Computed values

Formula  Symmetry  System  Method  Remark  Result
rhombohedral BaBiO₃ (112̄0) surface  -  terminated by O over O and O, from the bulk band edges  HSE  -  CBM depth below vacuum 4.28 eV
monoclinic Mn₃FeB₄ (100) surface  Pm, monoclinic  terminated by a half layer of MnB over FeB  r²SCAN  -  vacuum work function 4.64 eV
orthorhombic Cu₂MoO₄  Fddd, orthorhombic  niobium on the molybdenum site  DD-RSH-CAM  further charges may be stable  (0/-) defect level above the top of the valence band 2.24 eV; (0/-) defect level below the bottom of the conduction band 1.30 eV
orthorhombic ScPtZn (001) surface  Cmcm, orthorhombic  terminated by a half layer of Zn over ScPt  r²SCAN  -  vacuum work function 3.97 eV